Computed values

At the rev-vdW-DF2 level, the band of the Si-O stretch of OH bonded to La and Si (mixed with the motion of the slab's own bonds; the higher in wavenumber of 2 such; one mode per cell) at the reacting site after the step La-O-H* + HfCl4 → La-O-HfCl3* + HCl (earlier: LaCp3 binds at O-H and loses Cp as CpH, then H2O replaces the grafted group's Cp with OH, releasing CpH (twice)) on (101) surface of α-cristobalite SiO2 with 4.9 Q³ silanols/nm² (cell area 1.6 nm²) (remark: the product may have lower forms) shows a mean length of the stretching bonds of 1.633 Å.